Computed values

ScInN2 (P-3m1); DFT (LDA); electron band mass 0.37 m0
TiPt7Si5Ge3 (Pm, monoclinic); DFT (LDA) (remark: doubtful: it includes the strain energy of another functional's geometry); E_form -0.63 eV/atom
KNa2SbI6 (P4/m, tetragonal); DFT-PBEsol (remark: doubtful: the gap is so narrow that the bands may be inverted); hole effective mass m_h* harmonically averaged over directions 1.069 m0
Li3TaO4 (lithium tantalum oxide) (Pmn21, orthorhombic); DFT-r2SCAN; a 6.510 Å; cell length b 5.606 Å; cell parameter along the c axis 4.894 Å; ρ_calc 4.941 g/cc; mean nearest-neighbour distance 1.892 Å; shortest Li–neighbor distance in the first coordination shell 1.949 Å
rutile (TiO2), -1.5% isotropic strain within the (100) plane; PET-MAD-S 1.6 (machine-learned potential); strain-induced change in total energy 4.641 meV atom⁻¹; average in-plane stress (tensile positive) -4.667 GPa
Co-Au-Cu-Sn compound CoAuCu2Sn4 (P3m1, trigonal), -2% uniaxial deformation along [11-20]; PET-OMat-S (machine-learned potential); volume 19.6 Å³/atom
Y2InN3 (I4/mmm); DFT (LDA); volume 13.5 Å³/atom
Ti2CSi (Pmmn); DFT-r2SCAN; E_form -0.65 eV/atom